{"formula": "orthorhombic Au2GeS4Sr", "sg": "I222", "xc": "GW (G0W0@r²SCAN)", "calculated band gap Eg [eV]": 1.66}
{"formula": "BaCa3S4", "sg": "Cmmm", "case": "P-1 order", "xc": "vdW-DF3-opt2", "calculated band gap Eg [eV]": 2.12}
{"formula": "SnPt2SSe5", "sg": "P3m1", "case": "+2% biaxial strain in the (0001) plane", "xc": "HSE06+D3(BJ)", "calculated band gap Eg [eV]": 0.00}
{"formula": "monoclinic AlAs2Ga4N3", "sg": "Cm", "xc": "HSE06 hybrid DFT", "calculated band gap Eg [eV]": 0.00}